Simulation summary

Q: What does r2SCAN give for GaAsO4 (C222_1, No. 20)?
A: The total magnetic moment per atom is 0.00 μ_B/atom.

Task: estimate the r2SCAN, against HSE06's band edges result for hydrogen in an interstitial position (H(i)) in CaTb2S4 (I-42d, No. 122) (remark: 4f levels left out).
Answer: donor ionization energy ΔED from the conduction band edge 0.95 eV, ionisation energy of the defect's deepest level with respect to the closer band edge 0.95 eV and acceptor level above the VBM 2.11 eV

Task: estimate the r2SCAN+rVV10 result for a (132)-oriented Li2Ca6Mg3ZrS12 surface (C2/m, No. 12).
Answer: surface energy σ 0.59 J m-2

Q: What does HSE06 give for Cu2CdSiTe4 (I-4, No. 82)?
A: The enthalpy of formation is -0.29 eV/atom.

Q: What does HSE06 give for trirutile-type NiTa2O6?
A: The calculated energy gap is 4.43 eV.

Q: What does r2SCAN give for a (0001)-oriented La3Y2Ge3 surface (P6_3/mcm, No. 193)?
A: The work function is 2.44 eV.

In the lab, Na2SiO3 (amorphous) shows a formation enthalpy of -2.703 eV/atom (291 K, glass).
Task: estimate the r2SCAN result for Na2SiO3 (Pnma, No. 62).
Answer: enthalpy of formation -2.56 eV/atom

Q: What does r2SCAN+rVV10 give for a neutral selenium vacancy (V(Se)) in AlGeSe (R-3m, No. 166)?
A: The change in net magnetic moment per vacancy is 0.00 Bohr magnetons.

Q: What does PBEsol give for a (013)-oriented Lu2Co2Ga surface (Immm, No. 71) (spin polarisation off)?
A: The surface energy σ is 1.63 J m-2.

Task: estimate the r2SCAN result for UTaC2 (P6_3/mmc, No. 194).
Answer: atomic volume 12.9 Å³ per atom

Task: estimate the r2SCAN result for ScGa3O6 (Cm, No. 8).
Answer: mass per unit volume 5.20 g/cm^3, energy relative to competing phases 17 meV/atom and cohesive energy (E_coh) 5.44 eV/atom

Q: What does r2SCAN give for Ba16O15(O2) (I4/mmm)?
A: The enthalpy of formation is -2.69 eV/atom.

Task: estimate the r2SCAN, against HSE06's band edges result for hydrogen in an interstitial position (H(i)) in Ba3Sr9Bi4Br12 (C2, No. 5).
Answer: donor ionization energy ΔED from the conduction band edge 1.18 eV, ionisation energy of the defect's deepest level with respect to the closer band edge 0.72 eV, acceptor level above the VBM 0.72 eV and formation energy of H_i⁺ at the VBM 0.67 eV

Q: What does r2SCAN give for the (1-11) surface of Mg46N31H3 (P1) (remark: may be polar)?
A: The surface energy σ is 1.16 J m-2.

Q: What does HSE06+D3 give for (NO2)8(PBrF5)(PF6)7 (Cmm2, No. 35)?
A: The enthalpy of formation is -1.85 eV/atom.

Q: What does r2SCAN+rVV10 give for Sc3RuBr4 (P2_1/m, No. 11)?
A: The calculated energy gap is 0.11 eV.

Task: estimate the r2SCAN+U, Reuss's bound at 300 K result for CuAl3O6 (C2, No. 5).
Answer: KR (300 K, r2SCAN+U) 230.9 GPa

Task: estimate the r2SCAN result for LuHf2IrGeAs (Pmmn, No. 59).
Answer: bulk elastic modulus 127 GPa

Q: What does r2SCAN give for Sc2Mg7 (R3m)?
A: The atomic volume is 23.2 Å³ per atom.

Q: What does r2SCAN give for TiCoRu2B (P4/mbm, No. 127)?
A: The total magnetic moment per atom is 0.37 μ_B/atom.

Task: estimate the r2SCAN+rVV10 result for LiY2AgTe4 (P3m1, No. 156).
Answer: bulk elastic modulus 40 GPa

When EuTiO3 (perovskite type, Pm-3m) is measured, the density is 6.952 g/cm³ (X-ray cell volume).
Task: estimate the r2SCAN result for antiferrodistortive EuTiO3.
Answer: mass per unit volume 6.98 g/cm^3, energy relative to competing phases -55 meV/atom and cohesive energy (E_coh) 6.54 eV/atom

Task: estimate the PBEsol result for CsPaO3 (Pm-3m, No. 221).
Answer: enthalpy of formation -3.11 eV/atom

Task: estimate the r2SCAN result for a (100)-oriented arsenopyrite-type FeAsSe surface (spin polarisation off).
Answer: surface energy σ 0.96 J m-2

Q: What does r2SCAN give for Ag5Ir3Te6 (Cmcm)?
A: The calculated energy gap is 0.00 eV.

Task: estimate the r2SCAN result for HgSn6As2 (Fd-3m).
Answer: enthalpy of formation 0.03 eV/atom

Task: estimate the r2SCAN result for Sc2Mg2Pt3 (I4/mmm).
Answer: calculated energy gap 0.00 eV

Q: What does HSE06 give for Hg6SiSe8 (P-42m)?
A: The calculated lowest direct bandgap is 0.66 eV and the calculated SOC-corrected band gap is 0.55 eV.

Q: What does r2SCAN give for InGa2AlO6 (P21/m)?
A: The energy relative to competing phases is 39 meV/atom.

Q: What does r2SCAN+rVV10 give for RbBe2I5 (P31m, No. 157)?
A: The mass per unit volume is 4.34 g/cm^3, the energy relative to competing phases is 13 meV/atom and the cohesive energy (E_coh) is 2.90 eV/atom.

Q: What does r2SCAN give for Sc2ThN3 (P-3m1, No. 164)?
A: The E_surf for the lowest-energy termination of the most easily formed face is 0.96 J m-2 and the work function ϕ of the energetically favoured termination of the easiest-to-form crystal face is 1.88 eV.

Q: What does r2SCAN give for CrSnF7 (P2_1/c, No. 14)?
A: The mass per unit volume is 4.45 g/cm^3, the energy relative to competing phases is 27 meV/atom and the cohesive energy (E_coh) is 4.24 eV/atom.